The (101) face of BaCo<sub>2</sub>As<sub>2</sub> (space group I4/mmm) (t<sub>film</sub> = 11.0 Å) was studied in PBE (remark: doubtful: it includes the strain energy of another functional's geometry), where its E<sub>surf</sub> equals 0.85 J/m2.